Calculated properties

[r2SCAN] B substituting for Si at the (112)[1-10] symmetric tilt grain boundary in C11b WSi2, substituting on the most compressed Si site, one solute atom per 0.82 nm² (remark: not checked against measurements): segregation energy relative to a substitutional site in bulk WSi2 (negative = favorable segregation) = -0.28 eV